{"compound": "AuGa5", "space_group": "P-62m", "method": "PET-OMat-S (machine-learned potential)", "remark": "without LO-TO splitting", "top zone-centre optical mode [cm^-1]": 142}
{"compound": "CuMoF6", "space_group": "R-3", "method": "r²SCAN", "remark": "doubtful: two programs disagree under PBEsol", "lattice constant a [Å]": 4.999}
{"compound": "Sc3InYN5", "space_group": "R3m", "method": "GGA-PBEsol", "effective mass of electrons [m₀]": 0.34}
{"compound": "ordered W0.5Mo0.5Al5", "space_group": "P312", "method": "EAM (force field)", "volume [Å³/atom]": 17.0}
{"compound": "half-Heusler MgAuSn", "method": "SevenNet-l3i5 (machine-learned potential)", "heat of formation [eV per atom]": -0.45}
{"compound": "Al4RhNi", "space_group": "I422", "method": "optB86b-vdW", "heat of formation [eV per atom]": -0.56}
{"compound": "YSc2AlN4", "space_group": "Pmmm", "method": "AM05", "remark": "doubtful: it includes the strain energy of another functional's geometry", "heat of formation [eV per atom]": -1.59}
{"compound": "TaTiGe2Si2", "space_group": "Amm2", "method": "GGA-PBEsol", "calculated E_gap [eV]": 0.00}
{"compound": "LiTlTiF6", "space_group": "P312", "method": "GGA-PBEsol", "direction-averaged hole mass m_h (harmonic mean) [m₀]": 1.208, "modulus of rigidity (Hill average) [GPa]": 11.97, "VRH-averaged elastic modulus E [GPa]": 31.55, "elastic stiffness constant C11 [GPa]": 50.05, "elastic stiffness constant C12 [GPa]": 22.52}
{"compound": "SrAgGaN", "space_group": "P4/nmm", "method": "HSE", "remark": "doubtful: it includes the strain energy of another functional's geometry", "heat of formation [eV per atom]": -0.38}
{"compound": "ordered In0.25Al0.75P", "space_group": "Cm", "method": "HSE", "heat of formation [eV per atom]": -0.62}
{"compound": "ScHfN", "space_group": "P-6m2", "method": "HSE", "remark": "without LO-TO splitting", "top zone-centre optical mode [cm^-1]": 574}
{"compound": "Ca2PdAuP2", "space_group": "P-6m2", "method": "GGA-PBEsol", "remark": "doubtful: two programs disagree under PBEsol", "c-axis Drude plasma frequency [eV]": 0.262, "ρλ along the c-axis [10⁻¹⁶ Ω m²]": 2392}
{"compound": "NaLuAs2O7", "space_group": "C2", "method": "r²SCAN", "effective mass of electrons [m₀]": 0.47}
{"compound": "CaZr2TeO8", "space_group": "Cmmm", "system": "(001) biaxial strain, ε = -1.5%", "method": "GGA-PBEsol", "lowest optical phonon frequency at Γ (imaginary shown as negative) [cm^-1]": 68.59}
{"compound": "Mg2ScZn", "space_group": "F-43m", "method": "PET-OMat-S (machine-learned potential)", "volume [Å³/atom]": 19.9}